compound  space group  system  method  result
Mo2CuAl9  P312  neutral Mo vacancy (next to 12 Al), 36-atom cell  r²SCAN  mean density of states in a window of roughly ±0.4 eV centred on E_F 0.438 states/eV per atom
Y2Ni2Ga  Immm  Pt_Ni, 1 in 12  HSE06  mean density of states in a window of roughly ±0.4 eV centred on E_F 0.506 states/eV per atom
Sr2NiO3Cl  P4/nmm  (100) facet, 3.8 Å film  GGA-PBEsol  magnetic moment per atom 0.16 μB/atom
NaGdSe2  R-3m  (11-20) surface, 4.1 Å film  r²SCAN  magnetic moment per atom 1.75 μB/atom